DFT results

Crystal  Symmetry  Method  Result
Rb₂Am₃O₆  C2/m  DFT-r2SCAN  Fermi-level DOS projected onto Am 6d orbitals (per eV per Am atom) 0.043; Fermi-level DOS projected onto Am 5f orbitals (per eV per Am atom) 0.90; Fermi-level DOS projected onto O 2p orbitals (per eV per O atom) 0.14
Cu₂NiO₃  Pmmn  DFT-r2SCAN  mean combined spin moment of each Cu atom and the polarization it induces 0.73 Bohr magnetons; mean combined spin moment of each Ni atom and the polarization it induces 1.88 Bohr magnetons